{"formula": "gas-phase reaction Nb(CH3)3Cl2 → Nb(CH2)(CH3)Cl2 + CH4", "xc": "r2SCAN+rVV10//PBE0-D3(BJ)", "remark": "the same calculation in ωB97M-V missed its lab check on main-group barriers", "one-step enthalpy of activation, 298 K [kJ mol⁻¹]": 140.1}
{"formula": "formation of MoO2F and HF from MoO2F2 and a free H atom via gas-phase abstraction", "xc": "r2SCAN-D4//ωB97X-D3(BJ)", "remark": "the same calculation in ωB97M-V missed its lab check on activation energies", "ΔH‡ (298 K, doublet path, vs. separated reactants) [kJ mol⁻¹]": 39.9}
{"formula": "gas-phase reaction AlEt3 + HF → AlEt2F + C2H6", "xc": "PBE0-D3(BJ)", "remark": "not checked against measurements; the reactants first form a complex; the barrier from the reactants' complex may be much higher", "enthalpy of activation at 298 K (one step, relative to separated reactants) [kJ mol⁻¹]": -31.6, "ΔS^‡ of the elementary step at 298 K and 1 bar, vs. separated reactants [J/(mol K)]": -137}
{"formula": "gas-phase reaction Al(tBu)Cl2 → AlHCl2 + Me2C=CH2", "xc": "r2SCAN-D4//PBE0-D3(BJ)", "remark": "the same calculation in ωB97M-V missed its lab check", "Δ‡H at 298 K (one step) [kJ mol⁻¹]": 131.8}
{"formula": "MoOCl4 + N2H4 → Mo(NH2NH)(OH)Cl4 (addition, gas phase)", "xc": "CCSD(T)//ωB97X-D3(BJ)", "remark": "not checked against measurements; its basis overbinds saddles with such heavy atoms, so the barrier is probably too low", "ΔH‡(298 K) relative to separated reactants on the singlet surface [kJ mol⁻¹]": 35.9}
{"formula": "gas-phase reaction SiH3(nBu) → SiH4 + C4H8", "case": "C4H8: 1-butene", "xc": "ωB97M-V//PBE0-D3(BJ)", "remark": "not checked against measurements", "Δ‡H at 298 K (one step) [kJ mol⁻¹]": 309.0, "activation Gibbs energy ΔG‡ at 298 K and 1 bar for a single step [kJ mol⁻¹]": 313, "activation Gibbs energy ΔG‡ at 500 K and 1 bar for a single step [kJ mol⁻¹]": 314, "activation Gibbs energy ΔG‡ at 700 K and 1 bar for a single step [kJ mol⁻¹]": 316}
{"formula": "gas-phase reaction CHF3 → CF2 + HF", "xc": "ωB97M-V//PBE0-D3(BJ)", "remark": "this method missed its lab check on main-group barriers", "one-step enthalpy of activation, 298 K [kJ mol⁻¹]": 297.9}
{"formula": "gas-phase reaction Al(N(CH3)2)I2 → AlHI2 + CH3NCH2", "xc": "r2SCAN-D4//PBE0-D3(BJ)", "remark": "the same calculation in ωB97M-V missed its lab check on main-group barriers; the saddle lies below the separated products", "one-step enthalpy of activation, 298 K [kJ mol⁻¹]": 149.2}